Q: What does PET-OMAD-S (machine-learned potential) give for Nb3Ru (P4/mmm)?
A: The c44 is 49.28 GPa, the Voigt-Reuss-Hill Poisson ratio ν_VRH is 0.360, the longitudinal sound velocity vl (polycrystalline) is 5.253 km/s, the transverse wave speed cT in a polycrystalline solid is 2.453 km/s and the Debye temperature from elastic constants is 323.5 K.

Task: estimate the PET-OMAD-S (machine-learned potential) result for Ag2HgSbTe4 (I-42m, no. 121).
Answer: c44 11.45 GPa, Voigt-Reuss-Hill Poisson ratio ν_VRH 0.398, longitudinal sound velocity vl (polycrystalline) 2.842 km/s, transverse wave speed cT in a polycrystalline solid 1.172 km/s and Debye temperature from elastic constants 122.3 K